DFT results

tetragonal Pb₂Ba₃O₇ (space group I4/mmm) by r2SCAN → bulk modulus 105 GPa
Heusler Ru2TaAl (space group Fm-3m) by r2SCAN → bulk modulus 261 GPa
hexagonal IrOs₃Ce₂ (space group P6₃/mmc) by PBE → bulk modulus 200 GPa
rhombohedral AlPb₂SbO₆ (space group R3) by r2SCAN+rVV10 → bulk modulus 45 GPa
rhombohedral Pt₅Pb₂O₁₂ (space group R3̄) by r2SCAN+rVV10 → bulk modulus 55 GPa
tetragonal Sn₄RuLi (space group I4/mcm) by r2SCAN → bulk modulus 78 GPa
rhombohedral Os₇Lu₃B₂ (space group R3̄m) by PBE → bulk modulus 236 GPa
orthorhombic RuGdC₂ (space group Cmcm) by r2SCAN → bulk modulus 176 GPa
CsKSe (space group F-43m) by r2SCAN+rVV10 → bulk modulus 16 GPa
hexagonal BeRbP (space group P6₃/mmc) by r2SCAN+rVV10 → bulk modulus 48 GPa
KMoO3 (space group Pm-3m) by r2SCAN+U → bulk modulus 198 GPa
orthorhombic CuGd₂RbSe₄ (space group Cmcm) by r2SCAN+rVV10 → bulk modulus 50 GPa
monoclinic BeRh₂Ca₂ (space group C2/c) by r2SCAN → bulk modulus 76 GPa
rhombohedral Ir₂OsRu (space group R3̄) by r2SCAN → bulk modulus 383 GPa
hexagonal TiP (space group P6₃/mmc) by PBE → bulk modulus 139 GPa
layered Li2MnO3 (space group C2/m) by PBE → bulk modulus 113 GPa
orthorhombic Al₂CO (space group Pna2₁) by PBE → bulk modulus 150 GPa
EuMn2Ge2 (space group I4/mmm) by r2SCAN → bulk modulus 67 GPa
PrPt3Be (space group P4mm) by PBE → bulk modulus 145 GPa
cubic PtHf₃ (space group Pm3̄n) by PBE → bulk modulus 143 GPa
orthorhombic ZrPbS₃ (space group Pnma) by r2SCAN → bulk modulus 32 GPa
monoclinic Sn₂Ni₂Ac (space group P2₁/m) by r2SCAN → bulk modulus 94 GPa
hexagonal ZrNa₂F₆ (space group P6̄2m) by r2SCAN → bulk modulus 70 GPa
orthorhombic NiYC₂ (space group Amm2) by r2SCAN → bulk modulus 166 GPa